At the GGA-PBE level, WC-type ZrS [P-6m2] shows a B_0 of 141 GPa.
At the r2SCAN+rVV10 level, CsNbMo₂S₃ [P2₁/m, no. 11] shows a B_0 of 36 GPa.